DFT results

## gas-phase dissociative ionization e⁻ + Ga(NEt2)3 → Ga(NEt2)2 + NEt2⁺ (rearranged) + 2 e⁻
r2SCAN-D4//ωB97X-D3(BJ) results
remark: not checked against measurements
E_th (thermochemical, 0 K): 8.07 eV